Computed values

In2Sn2O7 (Fd-3m), (110) surface
functional: DFT-r2SCAN
γ_surf: 1.35 J/m²

TaTi5C6(10-1) surface (C2/m)
functional: DFT-r2SCAN
remark: on (10−1), N next to Ti, H to C
final-state energy for NH3 dissociation onto adjacent sites (r2SCAN): 0.10 eV

Ti12Si17As7 (Amm2)
functional: DFT-r2SCAN
cohesive energy of the solid: 4.93 eV/atom
N(EF): 0.228 per eV per atom

Al5C3N (P63mc)
functional: DFT-r2SCAN
rigidity modulus: 124 GPa
E-modulus: 300 GPa

WTi2 (I4/mmm)
functional: DFT-r2SCAN
rigidity modulus: 44 GPa
E-modulus: 121 GPa

Th3Au4Sn4 (I-42m), (112) surface
functional: DFT-r2SCAN
remark: may be polar
γ_surf: 1.14 J/m²

Ba8Bi3AsSe2 (C2)
functional: DFT-r2SCAN
high-frequency dielectric constant ε∞ (r2SCAN): 8.31

BiAlB2O6 (C2/c)
functional: G0W0 with spin-orbit coupling
theoretical VBM–CBM gap: 4.96 eV

Bi2Pd2Sr (I4/mmm)
functional: DFT-PBEsol
density: 9.34 g/cc
energy relative to competing phases: 63 meV/atom
N(EF): 0.37 per eV per atom

AlGa7In2As10 (P1)
functional: r²SCAN+rVV10
energy relative to competing phases: 17 meV/atom

Be4BO4N (R3m), Li_Be center
functional: r²SCAN, against HSE06's band edges
acceptor level position above Ev: 1.08 eV
min(ET − EV, EC − ET) for the deepest defect level: 1.08 eV

YLuCaO4 (Pnma)
functional: DFT-HSE06
theoretical Eg^dir: 5.07 eV
theoretical band gap with SOC: 5.04 eV